Computed values

AlBP2 (P3m1), -1% isotropic strain within the (0001) plane; PBE; direction-averaged hole mass mh (harmonic mean): 0.437 m_0